When the gas-phase dissociation RhCp(CO)(CNMe) → Rh(CO)(CNMe) + Cp (CNMe: methyl isocyanide) is calculated with ωB97M-V//ωB97X-D3(BJ) (remark: not checked against measurements), the dissociation energy at 0 K is 3.38 eV.

We ran rev-vdW-DF2 on acac* + H<sub>2</sub>O* → Hacac* + OH* on Mo(110) (Hacac: acetylacetone (enol), acac: acetylacetonate) and found that its O–H distance in the transition state, breaking bond is 1.35 Å, its O-H separation at the saddle point for the nascent bond is 1.13 Å, its magnitude of the imaginary frequency at the transition state in the rigid-slab approximation is 679 cm⁻¹, its net adsorbate charge at the transition state from Bader analysis is -1.87 e and its change in forward activation energy on including zero-point energy is -0.08 eV.

We ran RPBE on grain boundary diffusion of Re along the Σ5 (210)[001] symmetric tilt grain boundary in fcc Ir (remark: the same calculation in r2SCAN missed its lab check; not relaxed in its magnetic state) and found that its activation energy in the easiest direction minus the bulk value is -1.78 eV and its E<sub>a</sub>,gb(min) − E<sub>a</sub>,bulk + ΔE<sub>seg</sub> is -1.84 eV.

We ran B3LYP-D4/C-PCM with no outer waters on the triply charged cation [Fe(C<sub>2</sub>H<sub>8</sub>NO)<sub>2</sub>(OH)<sub>2</sub>(H<sub>2</sub>O)<sub>2</sub>]³⁺ in water (octahedral, sextet, ligand bound by 2 alcohol OH, protonated at amine N ×2 and coordinated alcohol O ×2; ligand, in any protonation state: ethanolamine) and found that its d(O–H) of the most positively charged hydrogen is 0.972 Å, its zero-point energy (ZPE) is 796.7 kJ mol⁻¹ and its Fe coordination number is 6.

When chlorine incorporated in place of oxygen in an amorphous oxide of In, Ga and Zn in the atomic ratio 2:1:2 is calculated with r²SCAN (remark: a learned potential made the glass; not checked against measurements), the width (standard deviation) of the distribution over sites of V_O filling energies (from half a molecule of Cl<sub>2</sub>, charge going from 0 to +1, E<sub>F</sub> = E<sub>CBM</sub>) is 0.36 eV and the width (standard deviation) of the distribution over sites of V_O filling energies (from half a molecule of Cl<sub>2</sub>, charge going from +2 to +1, E<sub>F</sub> = E<sub>CBM</sub>) is 0.54 eV.

We ran one-shot HSE06 on r²SCAN+rVV10 orbitals and geometries on free-standing ZrO<sub>2</sub>(111) (cubic P-43m parent phase, thickness of 5 cation layers) (at +1.5% biaxial strain, bare, held to its symmetry) (remark: not checked against measurements; keeps its phase only while its symmetry is held) and found that its specific surface energy (mean of both faces, relative to the equally strained crystal) is 1.21 J/m2 and its energy with respect to strain-free monoclinic bulk (P21/c) is 493.0 meV per cation.

When an adlayer of MeCp on Hf/N-terminated HfN(100) (1.54 nm² cell) is calculated with rev-vdW-DF2 (remark: not checked against measurements), the mean formation energy per adsorbate at 0.6 per nm², against CH<sub>4</sub>(g) and H<sub>2</sub>(g) is 4.51 eV, the mean formation energy per adsorbate at 1.3 per nm², against CH<sub>4</sub>(g) and H<sub>2</sub>(g) is 4.57 eV, the mean formation energy per adsorbate at 1.9 per nm², against CH<sub>4</sub>(g) and H<sub>2</sub>(g) is 4.55 eV, the mean formation energy per adsorbate at 2.6 per nm², against CH<sub>4</sub>(g) and H<sub>2</sub>(g) is 4.59 eV and the mean formation energy per adsorbate at 3.2 per nm², against CH<sub>4</sub>(g) and H<sub>2</sub>(g) is 4.96 eV.

We ran RPBE + dilute-defect thermodynamics on ZrAl in No. 63 (0.2 at.% excess Zr) (remark: the same calculation in r2SCAN missed its lab check on diffusion in compounds) and found that its effective activation energy for diffusion via Zr vacancies along the b axis at 300 °C (formation + migration) is 5.35 eV, its E<sub>a</sub>^eff (Al_i, b axis, 300 °C), formation + migration is 4.63 eV and its E<sub>a</sub>^eff (Zr_i, b axis, 300 °C), formation + migration is 3.97 eV.

When an oxygen self-interstitial neighboring the hydrogen interstitial in o-hafnium(IV) oxide in No. 29 (charge 0, spin 1/2, about C1 symmetry, nucleus: Hf with 8 O at 2.07 to 2.25 Å, 2.22 Å from the atom with the most spin) is calculated with PBEsol on HSE06 geometries (remark: this charge is never the stable one; the electron may be partly the host's own; the isotropic part lacks core polarization), the isotropic hyperfine coupling constant of ¹⁷⁷Hf is -16.4 MHz and the b(¹⁷⁷Hf) in A∥ = a + 2b is -0.85 MHz.

We ran LAK ΔSCF on r²SCAN geometries on a Zn atom (neighbours O at 1.91, 1.91 and 1.93 Å; H at 1.66 Å; nearest metal In at 2.87 Å; 1.66 Å from the defect) at interstitial H (charge -1; as H on metal; nearest metals Zn at 1.7 Å, In at 2.0 Å, Zn at 2.7 Å, In at 2.8 Å and In at 3.2 Å) in amorphous In-Zn-O with In:Zn = 2:1 (remark: not checked against measurements; a learned potential made the glass; usually not the lowest form at this charge; without the cell's charged background, about 0.2 eV higher per unit of positive charge) and found that its ΔE<sub>B</sub>(Zn 2p) with respect to the pristine-film Zn average is -0.35 eV.

We ran r²SCAN-D4/SMD//B3LYP-D4 on aqueous Si–O hydrolysis (cluster: Si(OSiH<sub>3</sub>)<sub>3</sub>-OH, model for: SiO<sub>2</sub>, reagent: H2O, assisting species: H<sub>3</sub>PO<sub>4</sub>) (3 further explicit waters, etchant at 1 mol/L, associative path) (remark: this method missed its lab check) and found that its ΔG<sub>RC</sub> relative to isolated reactants (T = 25 °C) is 7.7 kJ mol⁻¹, its ΔG‡(TS1) relative to separated reactants (Si–O formation + 2 H transfers, 25 °C) is 66.5 kJ mol⁻¹, its free energy ΔG of the reaction intermediate referenced to infinitely separated reactants (adduct, 25 °C) is 64.7 kJ mol⁻¹, its G(TS2) − G(separated reactants) for the Si–O bond-breaking step at 25 °C is 66.2 kJ mol⁻¹ and its ΔG of the product complex vs. separated reactants (25 °C) is 14.9 kJ mol⁻¹.

When an O atom (bonded to 3 Ga; 3.85 Å from the defect) at interstitial H (charge -1; as a hydroxyl; nearest metals Ga at 2.3 Å, Ga at 2.4 Å, In at 2.6 Å, Ga at 2.8 Å and Ga at 3.0 Å) in amorphous In-Ga oxide (In:Ga = 1:5) is calculated with HSE06 on r²SCAN geometries (remark: such values missed their lab check; a learned potential made the glass; metals trap two of the electrons, and in HSE06 such forms are almost never as stable as charge +1), the electric quadrupole coupling constant C_Q of the O-17 nucleus is 5.11 MHz.

We ran HSE06 on carbon interstitial migration in zinc-blende SiGe in No. 216 (an ordered alloy, path: the lowest for long-range travel, charge 0) (remark: not checked against measurements) and found that its diffusion energy barrier is 0.93 eV, its migration volume (positive if pressure raises the barrier) is -3.5 Å³, its biaxial strain sensitivity of the activation energy for migration, (001) plane, tension positive, signed minimum over orientations is -91 meV/%, its highest slope of migration energy vs. tensile biaxial strain in the (001) plane among hop orientations is 122 meV/%, its smallest signed change in migration barrier per unit tensile strain over all orientations, uniaxial stress along [110] is -60 meV/% and its upper limit over orientations of the slope of hopping barrier versus tensile strain, uniaxial loading along [110] is 105 meV/%.

We ran HSE06-D3(BJ)//r²SCAN+rVV10 on the etch step (*Ge)(*GeH)2GeH + HF(g) → (*Ge)(*GeH)2GeF + H2(g) (HF replacing H) on H-covered Ge(110) with one adatom bound to each topmost Ge (1.36 nm² cell) (remark: not checked against measurements) and found that its E<sub>ads</sub> = E(surface + reactant) − E(surface) − E(reactant) is -0.14 eV, its E<sub>rxn</sub> (non-interacting products minus non-interacting reactants) is -0.23 eV, its energy of the adsorbed products relative to the separated reactants is -0.30 eV and its desorption energy of the gas-phase product is 0.06 eV.

When Al(CH<sub>3</sub>)Br surface species on an Al<sub>3</sub>Ti(110) slab with aluminum termination is calculated with rev-vdW-DF2, the d(Al_ads–Ti_surf), shortest is 2.68 Å, the shortest bond from adsorbate Al to surface Al is 2.83 Å, the d(Br_ads–Al_surf), shortest is 2.54 Å, the Al–Br bond length in the adsorbate is 2.59 Å, the Al–C bond length in the adsorbate is 1.98 Å and the C–H bond length in the adsorbate is 1.10 Å.

When wurtzite GaN doped with 8.33% Sc on the cation sites ((0001) film at -2% biaxial strain, one quasi-random Ga44Sc4N48 cell) is calculated with r²SCAN+rVV10, the mean Z* of Ga normal to the c axis is 2.62 e, the mean Born dynamical charge of Ga along [0001] or [001] (c axis) is 2.77 e, the mean Z* of Sc normal to the c axis is 3.03 e, the mean Born dynamical charge of Sc along [0001] or [001] (c axis) is 3.16 e, the mean Z* of N normal to the c axis is -2.66 e and the mean Born dynamical charge of N along [0001] or [001] (c axis) is -2.80 e.

We ran LAK on r²SCAN geometries on a Zn atom (bonded to 5 O at 1.93 to 2.25 Å) in amorphous InGaZnO<sub>4</sub> quenched at 3 K/ps (defect-free, quenched sample 5) (remark: such values missed their lab check; a learned potential made the glass) and found that its ⁶⁷Zn NMR quadrupolar coupling parameter C_Q is -6.2 MHz.

We ran binary-encounter-Bethe (BEB) theory on Hartree-Fock orbitals with an ωB97M-V threshold on gaseous CuO (name: copper monoxide) (remark: not checked against measurements; Hartree-Fock's electronic state may differ from DFT's) and found that its k<sub>ion</sub> (Maxwellian electrons, k<sub>BT</sub> = 2 eV) is 1e-16 m³/s, its k<sub>ion</sub> (Maxwellian electrons, k<sub>BT</sub> = 3 eV) is 8.1e-16 m³/s, its k<sub>ion</sub> (Maxwellian electrons, k<sub>BT</sub> = 5 eV) is 5.2e-15 m³/s and its k<sub>ion</sub> (Maxwellian electrons, k<sub>BT</sub> = 10 eV) is 2.7e-14 m³/s.

When the gas-phase ion-pair formation e⁻ + 4-FC6H4NH2 → C6H4F⁺ (SMILES Fc1cc[c]cc1) + NH2⁻ + e⁻ (parent molecule: 4-fluoroaniline) is calculated with PBE0-D3(BJ)//ωB97X-D3(BJ) (remark: not checked against measurements), the 0 K thermochemical threshold energy is 12.44 eV.

When a surface Ga atom (bonded to 3 O; 0.4 Å below the surface's top heavy atom; one of 4 alike) of bare (010)-oriented β-Ga<sub>2</sub>O<sub>3</sub> surface is calculated with r²SCAN+rVV10 (remark: the surface is metastable, as it has a lower form), the distance from Ga to its nearest bonded O neighbour is 1.73 Å and the max. Ga-O bond distance is 1.83 Å.

We ran HSE06 on C on Si's site next to interstitial Cu in α-quartz SiO2 in P3221 (charge 0, spin 1/2, about C2 symmetry, nucleus: Cu with 2 O at 1.78 Å and 1 C at 1.91 Å, part of the defect and with the most spin) (remark: transition-metal guests' couplings missed their lab check; the orbital term is left out, and may be large) and found that its anisotropic part (A∥ − A<sub>iso</sub>)/2 of the ⁶³Cu hyperfine interaction is -247 MHz.

We ran ωB97M-V//PBE0-D3(BJ) on the gas-phase reaction Pb(OiPr)4 → Pb(OiPr)3 + OiPr (remark: not checked against measurements) and found that its bond dissociation enthalpy at 298 K is 205.3 kJ mol⁻¹, its Gibbs free energy change of the reaction at 298 K and 1 bar is 143 kJ mol⁻¹, its Gibbs free energy change of the reaction at 500 K and 1 bar is 99 kJ mol⁻¹ and its Gibbs free energy change of the reaction at 700 K and 1 bar is 55 kJ mol⁻¹.

When gaseous Ge(OH) (name: hydroxogermanium) is calculated with ωB97M-V//ωB97X-D3(BJ), the contribution of germanium 4p atomic orbitals to the molecular orbital that loses an electron on vertical ionization is 92 % and the RMS radius of the orbital vacated by vertical ionization is 1.7 Å.

When a Zn atom (neighbours O at 1.92, 1.93, 1.96 and 2.08 Å; nearest metal Zn at 2.78 Å; 3.02 Å from the defect) at interstitial H (charge 0; as H on metal; nearest metals In at 2.2 Å, Ga at 2.7 Å, Ga at 2.9 Å, Zn at 3.0 Å and Zn at 3.0 Å) in amorphous In-Ga-Zn oxide (In:Ga:Zn = 1:3:2) is calculated with HSE06 on r²SCAN geometries (remark: a learned potential made the glass; the isotropic part lacks core polarization; this form is never the stable one in HSE06), the Fermi contact term a<sub>iso</sub> for ⁶⁷Zn is -4.3 MHz, the smallest-magnitude principal value of the ⁶⁷Zn hyperfine tensor is -4.1 MHz, the ⁶⁷Zn HFC tensor principal value of intermediate magnitude is -4.3 MHz and the ⁶⁷Zn hyperfine coupling A<sub>zz</sub> (largest-magnitude principal value) is -4.4 MHz.

We ran transition-state theory on r²SCAN+rVV10 on the reaction Ru(CO)3(tmm·H)* + H2 → Ru(CO)2(tmm·H)(H2)* + CO on amorphous TiO<sub>2</sub> (4.1 OH per nm²) with Ru(tmm)(CO)<sub>3</sub> chemisorbed as O-Ru(CO)<sub>3</sub>(tmm·H)* via H transfer from O-H* to the tmm ligand (1.46 nm² cell, gas at 10 Pa) (remark: not checked against measurements; a lower path may exist; one patch of a glass that a learned potential made; with estimated vibrations) and found that its common logarithm of the net per-site reaction rate in s⁻¹ at 150 °C, competition from other reactions ignored is -15.2, its common logarithm of the net per-site reaction rate in s⁻¹ at 250 °C, competition from other reactions ignored is -11.6, its common logarithm of the net per-site reaction rate in s⁻¹ at 350 °C, competition from other reactions ignored is -9.2 and its common logarithm of the net per-site reaction rate in s⁻¹ at 450 °C, competition from other reactions ignored is -7.5.

When the reaction Si2H6(g) → Si2H5* + H* (dissociative adsorption) at the two atoms of one dimer (bare Si and bare Si) on clean Si<sub>0.25</sub>Ge<sub>0.75</sub>(001)-(2×1) (2.51 nm² cell) is calculated with RPBE//r²SCAN+rVV10 (remark: not checked against measurements; one random arrangement of the alloy), the adsorption energy before reaction, E(adsorbed) − E(separated) is 0.13 eV and the reaction energy relative to the separated reactants is -1.52 eV.

We ran r²SCAN+rVV10 on lone W atom on a substrate-free pristine 1T-PtS<sub>2</sub> single layer (remark: not checked against measurements; assumes that the spin changes freely) and found that its trans-sheet penetration energy barrier measured from the as-landed position is 1.94 eV.

We ran HSE06 on r²SCAN geometries on an O atom (bonded to 2 In, 1 Ga and 1 Zn; to 1 In, 1 Ga and 1 Zn without the defect; 3.49 Å from the defect) at interstitial H (charge +1; as a hydroxyl; nearest metals Zn at 2.5 Å, Zn at 2.7 Å, Ga at 2.8 Å, In at 2.8 Å and In at 2.9 Å) in amorphous InGaZnO_x (In/Ga/Zn molar ratio 2/2/1) (remark: such values missed their lab check; a learned potential made the glass) and found that its electric quadrupole coupling constant C_Q of the O-17 nucleus is -2.88 MHz.

When the nitrogen interstitial in monoclinic diarsenic triselenide in No. 14 is calculated with DD-RSH-CAM (remark: a further charge may be stable; a lower state may be missing; this method missed its lab check), the most positive stable charge is 0.00 e and the lowest value of q among the stable charge states is -1 e.

When a single Si adatom on TiN(111), with a full layer of O in the places of the next N is calculated with rev-vdW-DF2 (remark: the same calculation in r2SCAN+rVV10 missed its lab check on barriers; an idealized termination), the lowest-barrier direction's hop activation energy is 0.221 eV.

When gaseous Zn(CH2Ph)Cl (name: (benzyl)chlorozinc) is calculated with binary-encounter-Bethe (BEB) theory on Hartree-Fock orbitals with an ωB97M-V threshold (remark: not checked against measurements), the electron-impact total ionization cross section (TICS) at 70 eV is 20.4 Å², the electron-impact total ionization cross section (TICS) at 100 eV is 19.9 Å², the electron-impact total ionization cross section (TICS) at 200 eV is 16.0 Å², the electron-impact total ionization cross section (TICS) at 500 eV is 9.68 Å² and the electron-impact total ionization cross section (TICS) at 1000 eV is 5.98 Å².

When the elementary step TaCl<sub>5</sub>* + AlH<sub>3</sub>* → AlH<sub>3</sub>Cl* + TaCl<sub>4</sub>* on Al-terminated Al<sub>3</sub>Ta(110) is calculated with harmonic transition-state theory on rev-vdW-DF2 (remark: this method missed its lab check on barriers), the log10 k<sub>fwd</sub> (s⁻¹ per site, unit coverages) at 200 °C is 6.6, the log10 k<sub>fwd</sub> (s⁻¹ per site, unit coverages) at 300 °C is 7.7 and the log10 k<sub>fwd</sub> (s⁻¹ per site, unit coverages) at 400 °C is 8.5.